Q: What does r2SCAN meta-GGA give for the 57Fe Mössbauer spectrum of FeAs4 [C2221]?
A: The Fe isomer shift relative to α-Fe is 0.30 mm/s, the quadrupolar splitting for Fe is -0.51 mm/s, the Fe-site Vzz is -3.02 ×10²¹ V/m² and the asymmetry parameter of the electric field gradient at Fe is 0.22.

Q: What does r²SCAN shifted to the HSE06 gap give for AlGeP [P3m1]?
A: The refractive index n (λ → ∞) is 3.07, the clamped-ion dielectric permittivity ε(∞) is 9.40, the 589 nm refractive index is 3.38, the optical birefringence (λ → ∞) is 0.027, the birefringence value (Δn) at λ = 589 nm is 0.001 and the optical absorption edge at 1 μm⁻¹ (direct transitions only) is 1.80 eV.

Task: estimate the r²SCAN+U+rVV10 result for MnPbCs2Br6 [P-3m1, trigonal].
Answer: mean Mn spin magnetic moment including the spin polarization it induces 5 Bohr magnetons

Q: What does r²SCAN+rVV10 give for AuCs3Cl2 [Immm, orthorhombic]?
A: The Cl-site Vzz is 0.15 ×10²¹ V/m², the asymmetry parameter of the electric field gradient at Cl is 0.57, the modulus of the chlorine nuclear quadrupole coupling e²Qq/h is 0.297 MHz and the maximum chlorine nuclear quadrupole resonance (NQR) frequency is 0.156 MHz.

Q: What does r2SCAN meta-GGA give for ZnY4 [C2/m, monoclinic]?
A: The DOS at EF is 0.82 per eV per atom.

Task: estimate the r²SCAN+U result for Ba3Fe3TaSi2O14 [P321].
Answer: mean Ba Bader volume 24.3 Å3, mean Fe Bader volume 9.2 Å3, mean Ta Bader volume 8.9 Å3, mean Si Bader volume 2.9 Å3 and mean O Bader volume 15.7 Å3

Q: What does r2SCAN meta-GGA give for Bi2Pd8As [C2/m, monoclinic]?
A: The modulus of the arsenic nuclear quadrupole coupling e²Qq/h is 52.0 MHz and the maximum arsenic nuclear quadrupole resonance (NQR) frequency is 26.2 MHz.

Task: estimate the r2SCAN meta-GGA result for CaScB2O6 [R-3, rhombohedral].
Answer: magnetisation μ0M 0.10 T and spin polarization at the Fermi level -100 %

Q: What does r²SCAN+rVV10 give for K2NaCaCl5 [Cmc21]?
A: The shortest Na–Cl bond length is 2.57 angstrom, the shortest Ca–Cl bond length is 2.69 angstrom and the shortest K–Cl bond length is 3.02 angstrom.

Q: What does r²SCAN+rVV10 give for AcKTe2 [R-3m, rhombohedral]?
A: The shortest Ac–Te bond length is 3.34 angstrom and the shortest K–Te bond length is 3.55 angstrom.

Q: What does r2SCAN meta-GGA give for IrRhTaMg [I-4m2, tetragonal]?
A: The unscreened Drude ħω_p is 4.64 eV, the minimum unscreened ħω_p over polarizations is 1.59 eV, the lowest bulk plasmon energy is 17.88 eV, the solar absorptance of an opaque sample is 43 %, the luminous transmittance of a 10 nm thick film is 20 % and the width of the hyperbolic frequency range is 0.00 eV.

Q: What does r2SCAN meta-GGA give for RuMnAs2 [Pmn2_1, orthorhombic]?
A: The shortest Mn–As bond length is 2.43 angstrom and the shortest Ru–As bond length is 2.47 angstrom.

Task: estimate the r²SCAN+rVV10 result for C12H17Cl3N2Pd [P-1, triclinic].
Answer: shortest H–C bond length 1.08 angstrom, shortest N–C bond length 1.28 angstrom, C–C nearest-neighbor distance 1.38 angstrom, shortest C–Cl bond length 1.74 angstrom, shortest N–Pd bond length 2.01 angstrom and shortest Pd–Cl bond length 2.31 angstrom

Task: estimate the r²SCAN+rVV10 result for CsYScI6 [C2].
Answer: formation energy from the elements -1.51 eV per atom

Q: What does r2SCAN meta-GGA give for Al8CoFe2 [C2/m, monoclinic]?
A: The resistivity × MFP, worst axis is 53.2 ×10⁻¹⁶ Ω m².

Task: estimate the r2SCAN meta-GGA result for Pd4Hf3Sb4 [I-42m, tetragonal].
Answer: modulus of rigidity 46.4 GPa, Young's modulus 123 GPa, lateral contraction ratio ν 0.32, ρ_calc 9.66 g/cc, bulk modulus of elasticity 115 GPa and A^U 0.25

Q: What does r²SCAN+U give for NiRa2PoO6 [R-3m, rhombohedral]?
A: The shortest Ni–O bond length is 2.04 angstrom, the shortest Po–O bond length is 2.04 angstrom and the shortest Ra–O bond length is 2.90 angstrom.

Task: estimate the r2SCAN meta-GGA result for Ag5PtPd2 [Pbam, orthorhombic].
Answer: volume 16.3 Å^3/atom

Q: What does r²SCAN+U+rVV10 give for MnSrLiCl6 [C2, monoclinic]?
A: The net magnetization is 0.44 μB per atom.

Q: What does r2SCAN meta-GGA give for Ga2Pd4Y2La [C2/m, monoclinic]?
A: The absorption cross section per unit volume of a small sphere in water from 400 to 700 nm is 25 μm²/μm³ and the absorption cross section per unit volume of a small sphere in water from 700 to 1350 nm is 5.4 μm²/μm³.

Q: What does r2SCAN meta-GGA give for AlAg2La8 [C2/m, monoclinic]?
A: The reflectivity (450 nm) is 62 %, the reflectivity (550 nm) is 67 %, the reflectivity (633 nm) is 67 % and the reflectivity (650 nm) is 67 %.

Task: estimate the r2SCAN meta-GGA result for Sn2CaO5 [P-1, triclinic].
Answer: incompressibility 148 GPa

Q: What does r2SCAN meta-GGA give for La2AlSn2 [Immm]?
A: The shortest Al–Sn bond length is 2.87 angstrom and the shortest La–Sn bond length is 3.33 angstrom.

Q: What does r²SCAN+rVV10 give for TiTeS [P3m1]?
A: The unscreened Drude ħω_p is 1.68 eV, the minimum unscreened ħω_p over polarizations is 0.56 eV, the lowest bulk plasmon energy is 5.85 eV, the threshold photon energy ħω_ib for interband absorption is 0.44 eV, the solar absorptance of an opaque sample is 55 % and the luminous transmittance of a 10 nm thick film is 38 %.

Q: What does r²SCAN+U give for CsCeIn2Cl6 [R3]?
A: The shortest Ce–Cl bond length is 2.75 angstrom, the shortest In–Cl bond length is 3.03 angstrom and the shortest Cs–Cl bond length is 3.39 angstrom.

Q: What does r2SCAN meta-GGA give for PtRhMnSc [F-43m, cubic]?
A: The interband ε2 at 0.5 eV is 86, the interband ε2 at 0.75 eV is 61, the interband ε2 at 1 eV is 36, the interband ε2 at 1.25 eV is 23, the interband ε2 at 1.5 eV is 21 and the interband ε2 at 2 eV is 12.

Task: estimate the r2SCAN meta-GGA result for W2CuLaO8 [P-1, triclinic].
Answer: shortest W–O bond length 1.77 angstrom, shortest Cu–O bond length 1.83 angstrom and shortest La–O bond length 2.42 angstrom

Task: estimate the r2SCAN meta-GGA result for SnAl3Ga2Sr5 [P-6m2, hexagonal].
Answer: CIE L* 77, CIE a* -1, b* value 2 and C* 2

Task: estimate the r2SCAN meta-GGA result for InRh2Y3 [P4/mmm, tetragonal].
Answer: modulus of rigidity 30.8 GPa, Young's modulus 82.7 GPa, lateral contraction ratio ν 0.34, ρ_calc 7.32 g/cc, bulk modulus of elasticity 88.0 GPa and A^U 0.57

Q: What does r2SCAN meta-GGA give for ZnScLa2O [P4/mmm, tetragonal]?
A: The La-site Vzz is -4.10 ×10²¹ V/m², the asymmetry parameter of the electric field gradient at La is 0.31, the modulus of the lanthanum nuclear quadrupole coupling e²Qq/h is 20.4 MHz, the maximum lanthanum nuclear quadrupole resonance (NQR) frequency is 4.34 MHz, the Sc-site Vzz is -9.77 ×10²¹ V/m² and the asymmetry parameter of the electric field gradient at Sc is 0.00.

Task: estimate the r2SCAN meta-GGA result for Zn5CuZr [P4/mmm, tetragonal].
Answer: formation energy from the elements -0.20 eV per atom

Q: What does r2SCAN meta-GGA give for Zr5Pb3As [P63/mcm]?
A: The ⟨q_Bader⟩(Zr) is 1.20 e, the ⟨q_Bader⟩(Pb) is -1.51 e and the ⟨q_Bader⟩(As) is -1.47 e.